First-principles data

Task: estimate the transition-state theory on r2SCAN+rVV10 result for benzaldehyde adsorbed on amorphous SiO2 with a methylated surface, used as a model of SiOCH, having 2.8 Si-CH3 and 1.4 OH per square nanometer (1.45 nm² periodic slab model) (remark: not checked against measurements; a lower, reacted state exists; one patch of a glass that a learned potential made; the slab may have a lower form).
Answer: activation energy of non-dissociative desorption at 250 °C (Arrhenius) 0.73 eV, log10 of the desorption prefactor of the molecularly adsorbed species in s⁻¹ at 250 °C 17.6, log10 of the rate coefficient for molecular desorption in s⁻¹ at 150 °C 8.8, log10 of the rate coefficient for molecular desorption in s⁻¹ at 250 °C 10.5, log10 of the rate coefficient for molecular desorption in s⁻¹ at 350 °C 11.7 and log10 of the rate coefficient for molecular desorption in s⁻¹ at 450 °C 12.4